Simulation summary

t-HfO2 (110) slab in vacuum (P42/nmc, 6 cation layers), indexed on a 3.6 × 3.6 × 5.2 Å cell, with 2 × (O added as a peroxide) on each face per 26 Å² cell
functional: one-shot HSE06 on r²SCAN+rVV10 orbitals and geometries
remark: not checked against measurements; it may have no barrier to the lower form; only metastable
E_surf (mean of both faces, relative to the crystal and free O2 at 0 K): 2.02 J m⁻²
energy with respect to the bulk monoclinic (P21/c) phase and isolated O2 at 0 K: 702.9 meV per cation

amorphous In-Ga-Zn oxide (In:Ga:Zn = 3:2:1), Zn atom (neighbours O at 1.93, 1.97 and 2.03 Å; H at 1.64 Å; nearest metal Zn at 3.12 Å; 1.64 Å from the defect) at an O vacancy holding one H (charge +1; as H on metal; the missing O was bonded to 1 In, 1 Ga and 1 Zn; nearest metals Ga at 1.8 Å, Zn at 1.9 Å, In at 2.3 Å, Ga at 3.2 Å and Ga at 3.5 Å)
functional: HSE06 on r²SCAN geometries
remark: such values missed their lab check; a learned potential made the glass
⁶⁷Zn quadrupolar coupling constant C_Q: 18.9 MHz
electric field gradient asymmetry parameter: 0.77

gas-phase dissociative electron attachment e⁻ + Hf(OMe)4(thf) → Hf(OMe)3(thf) + OCH3⁻, thf: tetrahydrofuran
functional: ωB97M-V//ωB97X-D3(BJ)
remark: not checked against measurements
thermodynamic energy threshold E_thr at 0 K: 3.65 eV

amorphous Ga-Zn oxide (Ga:Zn = 1:1), O atom (neighbours Ga at 1.89 Å (which has 4 O), Ga at 1.89 Å (4 O), Zn at 2.09 Å (5 O), Zn at 2.16 Å (4 O)), defect-free, quenched sample 5, 1 eV broadening, energy scale calibrated to ZnO's measured peak
functional: LAK with a full core hole on r²SCAN geometries
remark: not checked against measurements; a learned potential made the glass
O K-edge absorption intensity at the top of peak 1 of 2 (as a cross section): 1.60 Mb
σ_peak (O K-edge, 2nd of 2 peaks): 0.44 Mb

InP (space group No. 216), ordered alloy with Ge on 1 of 8 In sites, neutral In7GeP8 cell of symmetry F-43m, in shear on (111) along [11-2], other stresses relaxed
functional: HSE06 on r²SCAN geometries
remark: on a coarse k-mesh that may miss the band edges
band gap at the r2SCAN peak stress (highest occupied to lowest unoccupied level, zero if the solute adds carriers): 0.00 eV

α-cristobalite SiO2(101) with 4.9 single silanols per nm², C atom (bonded to 2 H, C and Al; C-C 1.54 Å, C-Al 1.95 Å) of intact adsorbed AlEt2Cl, coverage 0.61 per nm²
functional: PBEsol ΔSCF on r²SCAN+rVV10 geometries
remark: its lab check passed, but had no case like this
C 1s BE (vs. E_vac of the adsorbate-free surface, one-point calibration to experiment): 288.81 eV

amorphous In-Ga-Zn oxide (In:Ga:Zn = 2:1:3), In atom (bonded to 6 O at 2.09 to 2.35 Å), defect-free, quenched sample 7
functional: r²SCAN with semicore states
remark: such values missed their lab check, which had only other elements; a learned potential made the glass
¹¹⁵In NMR quadrupolar coupling parameter C_Q: 174 MHz

inverse spinel SnZn2O4 (space group No. 91), interstitial silicon atom (Si_i), in the growth that favours it most, with chemical potentials relative to the elements of -3.68 eV for Si
functional: r²SCAN with HSE06 band edges
remark: a lower state may be missing; the guest may have taken a host atom's site; an unsure finite-size correction; not checked against measurements
defect formation energy at the valence band maximum (q = +4): -6.62 eV
ΔHf (EF = E_VBM + Eg/2): -0.08 eV